Simulation summary

Calculations on the reaction GaH(g) → GaH* (adsorption of a growth species) on pristine (11-20) facet of GaN (cell area 1.14 nm²) with RPBE//r²SCAN+rVV10 (remark: not checked against measurements) yield an adsorption energy (negative if bound) of -1.82 eV.
Calculations on a perovskite (SrTiO<sub>3</sub>)_8 cell with 1 O missing and Ga occupying 2 of the Ti positions (lowest arrangement found, stress-free, space group Pmm2, pseudocubic axes a ≤ b ≤ c) with r²SCAN+rVV10 (remark: not checked against measurements; the cell is polar, so this may be a frozen ferroelectric's response; its symmetry isn't settled; omits the quantum motion that keeps real SrTiO3 non-polar; includes local shifts around the defects) yield a P<sub>ionic</sub> from formal oxidation states of 1.3 μC cm⁻².
With r²SCAN, we obtain for Na on Sn's site in rutile SnO2 (P42/mnm) (remark: the spin is unsure) a number of unpaired electrons in the 0 charge state of 1, a number of unpaired electrons in the -1 charge state of 2, a number of unpaired electrons in the -2 charge state of 1, a number of unpaired electrons in the -3 charge state of 0.0, an on-site magnetic moment of Na in the 0 charge state, integrated over the PAW sphere of 0.00 μB and an on-site magnetic moment of Na in the -1 charge state, integrated over the PAW sphere of 0.00 μB.
With r²SCAN-D4//ωB97X-D3(BJ), we obtain for I⁻ formation from gaseous ZnClI by electron-induced ion-pair dissociation, leaving ZnCl⁺ (remark: not checked against measurements) a thermochemical threshold at 0 K of 9.36 eV.
Calculations on the Si adatom on Si-terminated CuAl2-type Ta2Si(211) (top atoms shifted to the lowest form found in the cut's own cell) with RPBE (remark: the same calculation in r2SCAN missed its lab check on pure metals' adatoms; this form of the face wouldn't be stable in equilibrium) yield an E<sub>m∥</sub>, migration barrier in the [-111] direction of 0.95 eV.
Calculations on substitutional Rh on the W site at the maximum of the generalized stacking fault energy (GSFE) curve for 1/2[11-1] slip on the (112) plane in W (Im-3m, no. 229) with r²SCAN yield a net atomic charge of Rh from Bader analysis, site nearest the fault plane of -0.88 e, a d<sub>min</sub>(Rh–X) at the site nearest the fault plane, X = any neighboring atom of 2.648 Å, a Bader charge of Rh far from the fault of -0.85 e, a shortest bond length of Rh in the bulk-like region away from the fault of 2.765 Å and a relaxation volume far from the fault of -1.6 Å3.
Calculations on P21/c HfO<sub>2</sub> with 3.12% of the cations replaced by Te (σ = 0, single SQS configuration, Hf<sub>31</sub>TeO<sub>64</sub>) with r²SCAN+rVV10 yield a mass per unit volume of 10.061 g cm⁻³ and an effective polar phonon frequency ω<sub>eff</sub> of 341 cm⁻¹.
With transition-state theory on HSE06-D3(BJ)//r²SCAN+rVV10, we obtain for the reaction O-[C3H9Si]* + AlMe2(OiPr) → O-AlMe(OiPr)* + [C3H9Si]Me (AlMe2(OiPr) = isopropoxodimethylaluminium) at a full inhibitor layer of (dimethylamino)trimethylsilane (bound by SiMe3(NMe2) + H* → SiC3H9* + C2H7N; 2.8 per nm²) on amorphous SiO2 with 4.1 OH per nm² (1.45 nm² cell, gas at 10 Pa) (remark: not checked against measurements; one patch of a glass that a learned potential made; the slab has a lower form; with estimated vibrations) a log10(k/s⁻¹) from the adsorbed state at 250 °C of -7.4.